crystal & case & functional & remark & result \\
\hline
regular Si-Si bond with added H and OH near the interface of SiO2 on Si0.75Ge0.25(001) strained to Si & distance from interface 1 into the Si0.75Ge0.25: 1.6 Å & HSE06 & one site in one model; its depth differs with its charge; this method missed its lab check & isotropic Ge-73 hyperfine coupling constant of the atom with the largest spin density, charge state +1 -129.4 MHz \\
interstitial O near the interface of SiO2 on Si0.5Ge0.5(001) strained to Si & 0.8 Å into the Si0.5Ge0.5 from interface 2, bonded to 2 Si at charge 0, bonded to 2 Si at charge -2 & HSE06 & one site in one model; the defect moves or rebonds away from this site; its depth differs with its charge; this method missed its lab check & isotropic Ge-73 hyperfine coupling constant of the atom with the largest spin density, charge state -1 -122.2 MHz \\
Ge vacancy near the HfO2/Ge(001) interface & 4-fold Ge-coordinated site in Ge, 1.8 Å away from interface 1, where the upper Ge(001) face meets HfO2 & HSE06 & one site in one model; this method missed its lab check & isotropic Ge-73 hyperfine coupling constant of the atom with the largest spin density, charge state +1 -234.8 MHz \\
interstitial H near the GeO2/Ge(111) interface & depth of 1.2 Å in amorphous GeO2 from interface 1, 1 O neighbor(s) in charge state +1, 1 O neighbor(s) in charge state -1 & HSE06 & one site in one model; the H stays a proton, with its electrons on the stack's own atoms; this method missed its lab check & isotropic Ge-73 hyperfine coupling constant of the atom with the largest spin density, charge state 0 -248.6 MHz \\